We ran DFT (LDA) on Al1 As2 Ga3 P2 [No. 160] (remark: doubtful: it includes the strain energy of another functional's geometry) and found that its enthalpy of formation is -0.39 eV per atom.
We ran DFT (r2SCAN) on ordered AlAs$_{0.6}$Sb$_{0.4}$ [No. 44] (remark: without LO-TO splitting) and found that its highest phonon wavenumber at q = 0 (without LO–TO splitting) is 358 1/cm.
We ran DFT-PBEsol on Cl2 Cu1 Li4 N1 [No. 71] (remark: doubtful) and found that its electron band mass is 0.46 mₑ.
We ran DFT-PBEsol on RbMgP3O6 [R3] (remark: without LO-TO splitting) and found that its highest phonon wavenumber at q = 0 (without LO–TO splitting) is 1059 1/cm.